compound	system	method	remark	result
amorphous In-Ga mixed oxide with a molar In-to-Ga ratio of 1:2	O atom (bonded to 1 In and 2 Ga at 1.80 to 2.31 Å), sample 2, generated by quenching, no defect introduced	HSE06 on r²SCAN geometries	such values missed their lab check; a learned potential made the glass; the sign means little, as η is near 1	¹⁷O quadrupole coupling constant (C_Q) -5.88 MHz
reaction CrO(OH)(g) + e⁻ → CrO⁻(g) + OH(g)	-	CCSD(T)//ωB97X-D3(BJ)	not checked against measurements; some of this molecule's thresholds have a large triples correction; a ground state's spin is unsure	reaction threshold energy from thermochemistry at 0 K 3.68 eV
MgF2(110) slab	reaction Mg* + F* + SiBr4(g) → MgBr* + SiFBr3(g) at a top Mg atom (originally bonded to 5 F), surface unit cell of 1.58 nm²	RPBE//r²SCAN+rVV10	not checked against measurements; a state may be metastable	energy change on ligand uptake 0.81 eV
nitrided SiO2 layer on the basal faces of 4H-SiC	C atom (bonded to 2 H at 1.08 to 1.10 Å and 2 Si at 1.94 to 1.98 Å; bonded to the added H; 0.7 Å into the amorphous SiO2 from the interface at the Si face (0001) of 4H-SiC) at interstitial H (charge +1; 1.6 Å into the amorphous SiO2 from the interface at the Si face (0001) of 4H-SiC) in a stack	HSE06 ΔSCF	atoms' shifts narrowly missed their lab check; one small model of the interface	ΔBE (C 1s, same atom, with defect minus without) 0.41 eV
amorphous TiO2 with 4.1 OH per 100 Å² of surface	reaction Mo(cht)(CO)3 → Mo(cht)(CO)2* + CO (Mo(cht)(CO)3 = tricarbonyl(cycloheptatriene)molybdenum), 1.46 nm² surface unit cell	optB88-vdW//r²SCAN+rVV10	not checked against measurements; one patch of a glass that a learned potential made	reaction energy from the separated reactants to the adsorbed products 0.04 eV; ΔE_rxn (separated reactants → separated products) 0.28 eV; product desorption energy 0.24 eV
Y-substituted wurtzite AlN (16.7% cation-site substitution)	biaxially strained (+2%) (0001) film, single Al40Y8N48 SQS, coherent polarization reversal through the layered hexagonal phase	DFT (r2SCAN)	not checked against measurements	energy barrier to polarisation reversal, ΔEb 283.3 meV per formula unit; energy difference between the reversed and initial states at fixed dopant positions 3.0 meV per formula unit
c-CH(CH2CH3)CH2CH2CH2CH2/Ir(111)	-	detailed balance with unit sticking on r²SCAN+rVV10//rev-vdW-DF2	the same calculation in rev-vdW-DF2 missed its lab check on binding energies	log₁₀ of the desorption rate coefficient in s⁻¹ at 200 °C 5.1; log₁₀ of the desorption rate coefficient in s⁻¹ at 300 °C 7.2; log₁₀ of the desorption rate coefficient in s⁻¹ at 400 °C 8.7
gas-phase reaction IrCp(vtms)(CO) → IrCp(vtms) + CO	vtms: vinyltrimethylsilane	a collision-limit estimate on r²SCAN-D4//PBE0-D3(BJ)	not checked against measurements	upper limit of log10 k∞ (k∞ in s⁻¹) at 200 °C -9.5; upper limit of log10 k∞ (k∞ in s⁻¹) at 300 °C -4.8; upper limit of log10 k∞ (k∞ in s⁻¹) at 400 °C -1.4